DFT results

We ran r2SCAN+D4 on the (100) facet of AgInS2 in #31 (film 4.1 angstroms in thickness) and found that its electron affinity is 3.80 eV. When a sheet of Zr2NbTe6 in C2/m (2 layers) is calculated with vdW-DF2, the density of states within about 0.2 eV of the Fermi level is 0.636 states/eV per atom. We ran HSE06 on Be substituting for Si in YSi2 in P6/mmm (1 in 16) and found that its density of states within about 0.4 eV of the Fermi level is 0.448 states/eV per atom. When a Hg-for-Al substitution (Hg_{Al}) (site 3 of 3) in FeCo6Al5 in #12 (substituted fraction x = 1/15) is calculated with PBEsol, the density of states within about 0.4 eV of the Fermi level is 0.542 states/eV per atom, the spin polarisation near the Fermi level is 8.97 %, the net spin moment of the cell is 15.42 μB and the largest spin moment on one atom is 2.738 μB. When a neutral Ag vacancy in RbAg3Te2 in P-3m1 (36-atom cell) is calculated with LDA, the net spin moment of the cell is 1 μB and the largest spin moment on one atom is 0.498 μB. We ran HSE06 on Co4Pt5Zn in #123 (remark: doubtful: the cell isn't fully relaxed) and found that its density of states within about 0.4 eV of the Fermi level is 0.411 states/eV per atom, its spin polarisation near the Fermi level is -54.48 %, its shear modulus (Hill average) is 65.34 GPa, its Young's modulus (Hill average) is 172.9 GPa, its elastic constant C11 is 303.4 GPa and its elastic constant C12 is 99.24 GPa. When a neutral Fe-on-As antisite (Fe_{As}) in Fe3As in #223 (32-atom supercell, Fe-rich conditions) is calculated with r2SCAN, the formation energy is -0.38 eV. We ran HSE06 on the (010) facet of GeS2 in #43 (film 9.4 angstroms in thickness) and found that its surface energy is 0.28 J/m2.